First-principles data

Crystal & Space group & Case & Functional & Margin of the class by G0W0 [eV] & Inversion energy by G0W0 (negative if inverted) [eV] \\
\hline
In4GeSb2Te & I-42m & start: HSE06 & G0W0 from HSE06 with spin-orbit coupling & 0.25 & 0.25 \\